Simulation summary

With GGA-PBEsol, we obtain for the (311) face of cobalt zinc carbide (Co3Zn3C) in Fd-3m (non-spin-polarized) (remark: perhaps lowered by a distortion) a surface energy γ of 1.48 J m⁻².

Calculations on the (210) face of intermetallic Co2CuGa4 in P4/mmm with r²SCAN yield a surface energy γ of 1.36 J m⁻².

With r²SCAN, we obtain for the (311) surface of GdNi2O4 in Fd-3m a surface energy γ of 0.96 J m⁻².

With r²SCAN, we obtain for the (210) face of iridium silicide (IrSi) in P2_13 a surface energy γ of 1.77 J m⁻².

Calculations on the (111) surface of MnIrSi in Pnma with r²SCAN yield a surface energy γ of 2.02 J m⁻².

With r2SCAN+rVV10, we obtain for the (101) face of intermetallic CsSrBi in Pnma a surface energy γ of 0.38 J m⁻².

Calculations on the (103) surface of PtSe in P42/mmc with r²SCAN (remark: perhaps lowered by a distortion) yield a surface energy γ of 0.93 J m⁻².

With r2SCAN+rVV10, we obtain for the (110) face of potassium mercury telluride (K2HgTe2) in I-42d a surface energy γ of 0.26 J m⁻².

Calculations on the (211) face of lanthanum copper aluminum oxide (La2CuAlO6) in P2_1/c with r2SCAN+U yield a surface energy γ of 1.30 J m⁻².

With r²SCAN, we obtain for the (001) face of magnesium niobium nitride (Mg2NbN3) in Imm2 (remark: may be polar) a surface energy γ of 1.47 J m⁻².

Calculations on the (001) face of iron beryllium silicide (FeBeSi) in I4mm (non-spin-polarized) with r²SCAN (remark: may be polar) yield a surface energy γ of 2.54 J m⁻².

With r²SCAN, we obtain for the (101) face of magnesium osmium oxide (MgOs2O6) in Pnn2 (remark: may be polar) a surface energy γ of 1.03 J m⁻².